Simulation summary

Compound & Case & Theory & Remark & E$_{TS}$(covered) − E$_{TS}$(clean), both relative to the gas phase [eV] \\
\hline
reaction Ir(C2H4)2(acac)* → Ir(CH3C(O)CC(CH3)O)(C2H4)2* + H* on Ir(211) precovered with 6.6 CH3 per nm² & 1.82 nm² cell, acac: acetylacetonate & r²SCAN+rVV10//rev-vdW-DF2 & the same calculation in rev-vdW-DF2 missed its lab check on clean surfaces' barriers; the barrier may be far too high, as the path may not begin at the reactant's lowest pose; DFT didn't follow the whole path; it binds differently on the clean surface & 3.32 \\
surface reaction CH$_3$CH$_2$OH(ad) → CH$_3$CHOH(ad) + H(ad) on ethylbenzene-modified Mo(110) (1.7 molecules nm⁻²) & 1.75 nm² cell, PhEt: ethylbenzene & optB88-vdW//rev-vdW-DF2 & the same calculation in rev-vdW-DF2 missed its lab check on clean surfaces' barriers; the search may have missed a lower arrangement of the layer; the clean surface's cell may differ in width & 0.18 \\
dissociation of adsorbed HCOOH into adsorbed CHOH and O on Ru(10$\bar{1}$5) at an EtCp precoverage of 1.8 nm⁻² & surface cell area 1.69 nm² & RPBE//rev-vdW-DF2 & the clean surface was searched harder than the layer; the clean surface's cell may differ in width & 0.29 \\
the reaction Rh(acac)(cod)* → Rh(cyclo[CCH2CH2CHCHCH2CH2CH])(acac)* + H* on Rh(211) precovered with 11.2 B per nm² & 1.78 nm² cell, acac: acetylacetonate, cod: 1,5-cyclooctadiene & RPBE//rev-vdW-DF2 & the clean surface was searched harder than the layer; it binds differently on the clean surface & 1.04 \\